Crystal  Symmetry  Case  Method  Result
ordered Hg$_{0.5}$Zn$_{0.5}$Te  I-42d  -  DFT (r2SCAN)  volume 31.6 Å³ per atom
ZnGeO3  Pnma  Sn substituting for Ge, 1 in 8  hybrid DFT (HSE06)  computed widest gap near the Fermi level 3.804 eV; computed gap between filled and empty levels 3.804 eV